monoclinic CuAl in C2/m, interstitial chlorine, β = 125° cell, defect forces one Cu out of its lattice position by RPBE (remark: not checked against measurements; a lower pair with a displaced host atom isn't counted) → formation energy above that of the most favorable Cl site, at the Cu-rich extreme where the formation energy of a native defect falls to zero 0.40 eV, formation energy above that of the most favorable Cl site, at the Al-rich extreme where the formation energy of a native defect falls to zero 0.65 eV, formation energy relative to the most stable Cl site, at the midpoint of the chemical potential range 0.45 eV